{"compound": "an extra O atom in amorphous TiN", "system": "mean over cells", "method": "r²SCAN on a learned potential's geometries", "remark": "a learned potential made the glass; too high, as those sites weren't relaxed in DFT", "median energy of its other sites above the most stable [eV]": 3.23}
{"compound": "single F atom inserted into amorphous Ti37Al27C36", "system": "averaged over cells", "method": "r²SCAN on a learned potential's geometries", "remark": "a learned potential made the glass; too high, as those sites weren't relaxed in DFT", "median energy of its other sites above the most stable [eV]": 1.56}
{"compound": "single Cl atom inserted into amorphous Ti35Si22N43", "system": "averaged over cells", "method": "r²SCAN on a learned potential's geometries", "remark": "a learned potential made the glass; too high, as those sites weren't relaxed in DFT", "median energy of its other sites above the most stable [eV]": 3.37}